1. wurtzite aluminium nitride, Zr_{Al}–Ca_{Al} center, charge -1, spin 1/2, about Cs symmetry, nucleus: Al with 4 N at 1.84 to 1.90 Å, 3.21 Å from the atom with the most spin, mean of 2 alike: hybrid DFT (HSE06) (remark: the isotropic part lacks core polarization) aluminum-27 A-tensor principal value closest to zero 33.3 MHz, intermediate-magnitude principal component of A(²⁷Al) 33.7 MHz, largest-magnitude principal value of the ²⁷Al hyperfine tensor 39.4 MHz
2. alpha-Al2O3 [R-3c], Ca on Al's site next to Ca on Al's site, charge -1, spin 1/2, about C1 symmetry, nucleus: Al with 6 O at 1.82 to 1.97 Å, 1.92 Å from the atom with the most spin: hybrid DFT (HSE06) (remark: the isotropic part lacks core polarization) aluminum-27 A-tensor principal value closest to zero -17.1 MHz, intermediate-magnitude principal component of A(²⁷Al) -18.3 MHz, largest-magnitude principal value of the ²⁷Al hyperfine tensor -19.3 MHz
3. tetragonal rutile tin(IV) oxide, Al_{Sn}–Al_{Sn} center, charge -1, spin 1/2, about Cs symmetry, nucleus: Al with 6 O at 1.89 to 2.11 Å, part of the defect, 2.11 Å from the atom with the most spin: hybrid DFT (HSE06) (remark: the isotropic part lacks core polarization) aluminum-27 A-tensor principal value closest to zero -11.8 MHz, intermediate-magnitude principal component of A(²⁷Al) -14.4 MHz, largest-magnitude principal value of the ²⁷Al hyperfine tensor -14.5 MHz
4. 4H-carborundum, B_{Si}–Al_{Si} center, 4H polytype, charge -1, spin 1/2, on the hexagonal site of Si and the quasi-cubic site of Si, about Cs symmetry, nucleus: Al with 4 C at 1.97 to 2.02 Å, part of the defect, 3.13 Å from the atom with the most spin: hybrid DFT (HSE06) (remark: the isotropic part lacks core polarization) aluminum-27 A-tensor principal value closest to zero 0.43 MHz, intermediate-magnitude principal component of A(²⁷Al) 1.82 MHz, largest-magnitude principal value of the ²⁷Al hyperfine tensor 6.34 MHz